Calculated properties

Q: What does r2SCAN+rVV10 give for a C atom (in a molecule with no bond to the surface; bonded to 3 H and C; one of 2 alike) of intact adsorbed Hf(MeCp)2Me(OMe) on amorphous SiO2 surface with Si-CH3 species at an areal density of 4.1 nm⁻² (coverage 0.69 per nm²) (remark: one small patch, and a learned potential made the glass)?
A: The C–H bond length is 1.09 Å, the d_C-C is 1.49 Å and the height relative to the topmost heavy atom of the surface before adsorption is 3.7 Å.